With PBEsol ΔSCF on r2SCAN+rVV10 geometries, we obtain for a C atom (bonded to N and 3 C; one of 2 alike) of intact adsorbed W(NtBu)2(NMe2)2 on monoclinic HfO2(-111) hydroxylated to 2.3 bridged and 2.3 terminal OH groups/nm² (coverage 0.57 per nm²) (remark: not checked against measurements; at best metastable, as a reacted form is lower) a core-level C 1s binding-energy shift (relative to C bonded to N and 3 C in gaseous W(NtBu)2(NMe2)2) of 0.07 eV.

With r2SCAN ΔSCF on r2SCAN+rVV10 geometries, we obtain for a C atom (bonded to 2 H, N and C; C-N 1.49 Å, C-C 1.52 Å; one of 2 alike) of intact adsorbed SiH2(NEt2)2 on bare (010) surface of NiSi (space group Pnma, b < a and b < c) (coverage 0.44 per nm²) (remark: not checked against measurements; the thin slab distorts; the surface is metastable, as it has a lower form) a core-level C 1s binding-energy shift (relative to C bonded to 2 H, N and C in gaseous SiH2(NEt2)2, after adding the adsorbate-free surface's work function) of -0.59 eV, an initial-state part of the C 1s shift (relative to C bonded to 2 H, N and C in gaseous SiH2(NEt2)2, after adding the adsorbate-free surface's work function) of 1.62 eV and a final-state (screening) part of the C 1s shift (relative to C bonded to 2 H, N and C in gaseous SiH2(NEt2)2, after adding the adsorbate-free surface's work function) of -2.21 eV.

With HSE06 ΔSCF on r2SCAN+rVV10 geometries, we obtain for a C atom (bonded to 2 C and S) of intact adsorbed PhSH on ZrO2(-111) (monoclinic, hydroxylated, bridging OH at 4.5 nm⁻²) (coverage 0.75 per nm²) (remark: not checked against measurements; at best metastable, as a reacted form is lower) a core-level C 1s binding-energy shift (relative to C bonded to 2 C and S in gaseous PhSH) of -0.60 eV.

Calculations on a C atom (bonded to H, O and 2 C) of intact adsorbed InMe2(OiPr) on α-cristobalite SiO2(101) with 4.9 single silanols per nm² (coverage 0.61 per nm²) with r2SCAN ΔSCF on r2SCAN+rVV10 geometries (remark: not checked against measurements; at best metastable, as a reacted form is lower) yield a core-level C 1s binding-energy shift (relative to C bonded to H, O and 2 C in gaseous InMe2(OiPr)) of 0.48 eV, an initial-state part of the C 1s shift (relative to C bonded to H, O and 2 C in gaseous InMe2(OiPr)) of 1.05 eV and a final-state (screening) part of the C 1s shift (relative to C bonded to H, O and 2 C in gaseous InMe2(OiPr)) of -0.57 eV.

Calculations on a C atom (bonded to H, N and 2 C; one of 2 alike) of intact adsorbed SiH3(NiPr2) on bare β-Si3N4(0001) (coverage 0.67 per nm²) with PBEsol ΔSCF on r2SCAN+rVV10 geometries (remark: not checked against measurements; the surface is metastable, as it has a lower form; at best metastable, as a reacted form is lower) yield a core-level C 1s binding-energy shift (relative to C bonded to H, N and 2 C in gaseous SiH3(NiPr2)) of 0.81 eV.

Calculations on a C atom (bonded to N and 2 C, and to W of the surface; C-N 1.41 Å, C-C 1.42 to 1.45 Å, C-surface W 2.20 Å) of intact adsorbed benzotriazole on adsorbate-free W(110) (coverage 0.88 per nm²) with r2SCAN ΔSCF on r2SCAN+rVV10 geometries (remark: not checked against measurements) yield a core-level C 1s binding-energy shift (relative to C bonded to N and 2 C in gaseous benzotriazole, 1.38, 1.40 and 1.41 Å from its heavy neighbours, after adding the adsorbate-free surface's work function) of -0.82 eV, an initial-state part of the C 1s shift (relative to C bonded to N and 2 C in gaseous benzotriazole, 1.38, 1.40 and 1.41 Å from its heavy neighbours, after adding the adsorbate-free surface's work function) of 2.12 eV and a final-state (screening) part of the C 1s shift (relative to C bonded to N and 2 C in gaseous benzotriazole, 1.38, 1.40 and 1.41 Å from its heavy neighbours, after adding the adsorbate-free surface's work function) of -2.94 eV.

With HSE06 ΔSCF on r2SCAN+rVV10 geometries, we obtain for a C atom (bonded to 2 H, N and C; C-N 1.46 Å, C-C 1.53 Å; one of 3 alike) of intact adsorbed Hf(NEtMe)4 on bare bixbyite In2O3(111) (coverage 0.56 per nm²) (remark: not checked against measurements) a core-level C 1s binding-energy shift (relative to C bonded to 2 H, N and C in gaseous Hf(NEtMe)4) of -0.02 eV.

With RPBE ΔSCF on r2SCAN+rVV10 geometries, we obtain for a C atom (bonded to 3 H and N; one of 8 alike) of intact adsorbed Hf(NMe2)4 on Ru(0001) fully covered with fcc-site H (coverage 0.99 per nm²) (remark: not checked against measurements; partly dissociated, with a bond stretched by over 18%; a bond of the surface opens) a core-level C 1s binding-energy shift (relative to C bonded to 3 H and N in gaseous Hf(NMe2)4, a mean over 8 such atoms, after adding the adsorbate-free surface's work function) of -0.70 eV.

With PBEsol ΔSCF on r2SCAN+rVV10 geometries, we obtain for a C atom (in C5H7O2; bonded to H and 2 C) of reacted acetylacetone (enol) (split into C5H7O2 (on Y) and H (on O)) on bixbyite Y2O3 exposing an adsorbate-free (111) plane (coverage 0.52 per nm²) (remark: not checked against measurements; other products may be lower) a core-level C 1s binding-energy shift (relative to C bonded to H and 2 C in gaseous Hacac) of -0.82 eV.

Calculations on a C atom (bonded to 2 H, O and C; one of 4 alike) of intact adsorbed Si(OEt)4 on bare GaAs(110) (coverage 0.74 per nm²) with PBEsol ΔSCF on r2SCAN+rVV10 geometries (remark: not checked against measurements; less sure, as electrons probably drifted into a level that the hole pulls down) yield a core-level C 1s binding-energy shift (relative to C bonded to 2 H, O and C in gaseous Si(OEt)4) of -0.43 eV.

Calculations on a C atom (bonded to H and 2 C, and to Zn of the surface; one of 2 alike) of adsorbed InCp (with a ligand detached from its metal) on bare amorphous InGaZnO4 (coverage 0.86 per nm²) with PBEsol ΔSCF on r2SCAN+rVV10 geometries (remark: not checked against measurements; one small patch, and a learned potential made the glass; partly dissociated, with a bond stretched by over 18%) yield a core-level C 1s binding-energy shift (relative to C bonded to H, 2 C and In in gaseous InCp) of 0.01 eV.

With r2SCAN ΔSCF on r2SCAN+rVV10 geometries, we obtain for a C atom (bonded to H, 2 C and Ru; C-C 1.42 Å, C-Ru 2.20 Å; one of 6 alike) of intact adsorbed (benzene)(1,3-cyclohexadiene)ruthenium on adsorbate-free Co(0001) (coverage 1.19 per nm²) (remark: not checked against measurements; partly dissociated, with a bond stretched by over 18%; a charge-transfer final state, so the main line may lie higher) a core-level C 1s binding-energy shift (relative to C bonded to H, 2 C and Ru in gaseous Ru(C6H6)(chd), a mean over 6 such atoms, after adding the adsorbate-free surface's work function) of -0.31 eV and a final-state (screening) part of the C 1s shift (relative to C bonded to H, 2 C and Ru in gaseous Ru(C6H6)(chd), a mean over 6 such atoms, after adding the adsorbate-free surface's work function) of -1.99 eV.

Calculations on a C atom (bonded to 3 Si at 1.77 to 1.78 Å; 2.0 Å from the defect's centre; 5.3 Å into the 4H-SiC from the interface) at a Si vacancy (charge -3; spin moment 1 μB; 5.3 Å into the 4H-SiC from the interface) in a stack of SiO2 on 4H-SiC(11-20) with HSE06 ΔSCF (remark: atoms' shifts narrowly missed their lab check; one small model of the interface; the mean of any spin-split line) yield a core-level C 1s binding-energy shift (relative to the same atom without the defect) of -3.09 eV.

With PBEsol ΔSCF on r2SCAN+rVV10 geometries, we obtain for a C atom (in C5H2F6O2; bonded to O and 2 C, and to O of the surface) of reacted hexafluoroacetylacetone (enol) (turned into C5H3F6O3 (with OH from the slab, on Ge)) on dimerized Ge(100) (2×1) fully covered by OH/H pairs, one per dimer, with the OH groups in line along one side of the row (coverage 0.78 per nm²) (remark: not checked against measurements; other products may be lower) a core-level C 1s binding-energy shift (relative to C bonded to O and 2 C in gaseous Hhfac, 1.23, 1.43 and 1.54 Å from its heavy neighbours) of -1.33 eV.

Calculations on a C atom (in a molecule with no bond to the surface; bonded to 3 H and N; C-N 1.44 Å; one of 8 alike) of intact adsorbed Ta(NMe2)5 on clean (110) surface of NiAl (coverage 1.08 per nm²) with r2SCAN ΔSCF on r2SCAN+rVV10 geometries (remark: not checked against measurements) yield a core-level C 1s binding-energy shift (relative to C bonded to 3 H and N in gaseous Ta(NMe2)5, after adding the adsorbate-free surface's work function) of -1.10 eV, an initial-state part of the C 1s shift (relative to C bonded to 3 H and N in gaseous Ta(NMe2)5, after adding the adsorbate-free surface's work function) of 0.50 eV and a final-state (screening) part of the C 1s shift (relative to C bonded to 3 H and N in gaseous Ta(NMe2)5, after adding the adsorbate-free surface's work function) of -1.60 eV.

With HSE06 ΔSCF on r2SCAN+rVV10 geometries, we obtain for a C atom (bonded to F and 2 C, and to Ga of the surface; one of 2 alike) of intact adsorbed hexafluorobutadiene on clean (10-10) surface of GaN (coverage 1.01 per nm²) (remark: not checked against measurements) a core-level C 1s binding-energy shift (relative to C bonded to 2 C and F in gaseous C4F6) of -3.36 eV.

Calculations on a C atom (in a molecule with no bond to the surface; bonded to H, 2 C and Hf; one of 5 alike) of intact adsorbed HfCp(NMe2)3 on dimerized Si(100) (2×1) fully covered by OH/H pairs, one per dimer, with the OH groups in line along one side of the row (coverage 0.85 per nm²) with HSE06 ΔSCF on r2SCAN+rVV10 geometries (remark: not checked against measurements; the surface is metastable, as it has a lower form) yield a core-level C 1s binding-energy shift (relative to C bonded to H, 2 C and Hf in gaseous HfCp(NMe2)3) of -0.22 eV.

Calculations on a C atom (bonded to O and 3 C; C-O 1.42 Å, C-C 1.53 Å) of intact adsorbed Hf(OtBu)4 on bare Mo(110) (coverage 0.65 per nm²) with PBEsol ΔSCF on r2SCAN+rVV10 geometries (remark: not checked against measurements; the hole is probably overscreened in this small cell; a charge-transfer final state, so the main line may lie higher) yield a core-level C 1s binding-energy shift (relative to C bonded to O and 3 C in gaseous Hf(OtBu)4, after adding the adsorbate-free surface's work function) of -0.19 eV.

With RPBE ΔSCF on r2SCAN+rVV10 geometries, we obtain for a C atom (in C2H6N; bonded to 3 H and N, and to Ta of the surface; one of 2 alike) of reacted SiMe2(NMe2)2 (split into C4H12NSi (on Ta) and C2H6N (on Ta)) on bare θ-TaN(0001), ending in Ta (coverage 1.12 per nm²) (remark: not checked against measurements; the surface is metastable, as it has a lower form; other products may be lower) a core-level C 1s binding-energy shift (relative to C bonded to 3 H and N in gaseous SiMe2(NMe2)2, after adding the adsorbate-free surface's work function) of -0.29 eV.

Calculations on a C atom (in C9H24N3Ti; bonded to 2 H, N and C; one of 3 alike) of the adsorbed product of the step O-H* + Ti(NEtMe)4 → O-Ti(NEtMe)3* + HNEtMe on hydroxylated anatase TiO2(001), with 4.7 terminal OH per nm² (coverage 0.78 per nm²) with PBEsol ΔSCF on r2SCAN+rVV10 geometries (remark: not checked against measurements; the real surface's full reconstruction is left out; the product may have lower forms) yield a core-level C 1s binding-energy shift (relative to C bonded to 2 H, N and C in gaseous Ti(NEtMe)4) of -0.15 eV.

Calculations on a substitutional O impurity at the C site next to a substitutional Mg impurity at the Si site (O_C–Mg_Si) in 4H-SiC (4H polytype, charge 0, on the Si site with 4 C at 1.88 to 1.89 Å and the C site with 4 Si at 1.88 to 1.90 Å, atom: C with 3 Si at 1.80 to 1.82 Å and 1 Mg at 2.06 Å, 2.1 Å from the defect) with PBEsol ΔSCF on r2SCAN geometries (remark: such values missed their lab check) yield a core-level C 1s binding-energy shift (relative to the same site in the perfect crystal) of -1.17 eV and a core-level C 1s binding-energy shift (relative to the mean over C's sites in the perfect crystal) of -1.20 eV.

Calculations on a C atom (in C13H17HfO; bonded to 3 C and Hf; one of 2 alike) of reacted Hf(MeCp)2Me(OMe) (split into C13H17HfO (on O) and CH3 (on Cu)) on clean (111) surface of Cu2O (coverage 0.81 per nm²) with PBEsol ΔSCF on r2SCAN+rVV10 geometries (remark: not checked against measurements; another termination may be more stable; the surface is metastable, as it has a lower form; includes a rearrangement of the slab; other products may be lower; less sure, as electrons probably drifted into a level that the hole pulls down) yield a core-level C 1s binding-energy shift (relative to C bonded to 3 C and Hf in gaseous Hf(MeCp)2Me(OMe)) of 0.00 eV.

Calculations on a C atom (bonded to 3 H and Si; C-Si 1.85 Å) of intact adsorbed SiMe2(NMe2)2 on bare β-Ga2O3 (010) surface (coverage 0.73 per nm²) with PBEsol ΔSCF on r2SCAN+rVV10 geometries (remark: not checked against measurements; the surface is metastable, as it has a lower form; at best metastable, as a reacted form is lower) yield a core-level C 1s binding-energy shift (relative to C bonded to 3 H and Si in gaseous SiMe2(NMe2)2) of 0.86 eV.

Calculations on a C atom (in CO; bonded to O, and to Al of the surface) of reacted CO2 (split into O (on Al) and CO (on Al)) on bare Al(111) (coverage 0.91 per nm²) with RPBE ΔSCF on r2SCAN+rVV10 geometries (remark: not checked against measurements; other products may be lower) yield a core-level C 1s binding-energy shift (relative to C bonded to 2 O in gaseous CO2, after adding the adsorbate-free surface's work function) of -7.57 eV.

Calculations on a C atom (in C2H5S; bonded to 3 H and C) of reacted EtSH (split into C2H5S (on Ti) and H (on Ti)) on adsorbate-free Ti(0001) (coverage 0.84 per nm²) with PBEsol ΔSCF on r2SCAN+rVV10 geometries (remark: not checked against measurements; other products may be lower) yield a core-level C 1s binding-energy shift (relative to C bonded to 3 H and C in gaseous EtSH, after adding the adsorbate-free surface's work function) of -1.17 eV.

With r2SCAN ΔSCF on r2SCAN+rVV10 geometries, we obtain for a C atom (bonded to H, N and C; one of 2 alike) of intact adsorbed pyridine on bare zinc-blende ZnS(110) (coverage 0.82 per nm²) (remark: not checked against measurements; less sure, as electrons probably drifted into a level that the hole pulls down) a core-level C 1s binding-energy shift (relative to C bonded to H, N and C in gaseous pyridine) of 0.19 eV and a final-state (screening) part of the C 1s shift (relative to C bonded to H, N and C in gaseous pyridine) of -1.47 eV.

With RPBE ΔSCF on r2SCAN+rVV10 geometries, we obtain for a C atom (bonded to 3 H and N; one of 4 alike) of intact adsorbed Zr(NEtMe)4 on Si-terminated bare CoSi2(111) surface (outermost trilayer Si-Co-Si) (coverage 0.91 per nm²) (remark: not checked against measurements) a core-level C 1s binding-energy shift (relative to C bonded to 3 H and N in gaseous Zr(NEtMe)4, a mean over 4 such atoms, after adding the adsorbate-free surface's work function) of -0.24 eV.

Calculations on a C atom (in C4H10O2Si; bonded to 3 H and C; one of 2 alike) of the adsorbed product of the step O-H* + O-Si(OEt)3* → (O)2Si(OEt)2* + EtOH (earlier: Si(OEt)4 binds at O-H and loses OEt as EtOH) on hydroxyl-terminated α-Al2O3(0001) at a bridging OH coverage of 15.3 nm⁻² (coverage 0.73 per nm²) with HSE06 ΔSCF on r2SCAN+rVV10 geometries (remark: not checked against measurements; the product may have lower forms) yield a core-level C 1s binding-energy shift (relative to C bonded to 3 H and C in gaseous Si(OEt)4) of -1.00 eV.

Calculations on a C atom (in CH3; bonded to 3 H, and to Al of the surface) of reacted InMe3 (split into C2H6In (on Al and F) and CH3 (on Al)) on F-covered AlN(0001) (3 F per 4 topmost Al) (coverage 1.00 per nm²) with HSE06 ΔSCF on r2SCAN+rVV10 geometries (remark: not checked against measurements; the slab has an unscreened polarization field; other products may be lower) yield a core-level C 1s binding-energy shift (relative to C bonded to 3 H and In in gaseous InMe3) of -0.73 eV.

With r2SCAN ΔSCF on r2SCAN+rVV10 geometries, we obtain for a C atom (in C2H6Al; bonded to 3 H and Al, and to Cu of the surface) of the adsorbed product of the step AlMe3 → AlMe2* + Me* on bare Cu(100) (coverage 0.99 per nm²) (remark: not checked against measurements; the product may have lower forms) a core-level C 1s binding-energy shift (relative to C bonded to 3 H and Al in gaseous AlMe3, after adding the adsorbate-free surface's work function) of -1.52 eV, an initial-state part of the C 1s shift (relative to C bonded to 3 H and Al in gaseous AlMe3, after adding the adsorbate-free surface's work function) of 1.29 eV and a final-state (screening) part of the C 1s shift (relative to C bonded to 3 H and Al in gaseous AlMe3, after adding the adsorbate-free surface's work function) of -2.81 eV.